First-principles data

Crystal, Symmetry, Method, Thermal expansion coefficient along the a axis at room temperature [ppm/°C], αb (300 K) [ppm/°C], Coefficient of thermal expansion (CTE) in the c direction at room temperature [ppm/°C], experiment
BaAl2O(BO3)2, R32, DFT (r2SCAN), -0.1, -0.1, -6.1, -
X2-Y2SiO5, C2/c, DFT (r2SCAN), 0.5, 5.5, 8.5, linear thermal expansion coefficient = 8 10⁻⁶/K (approximate value)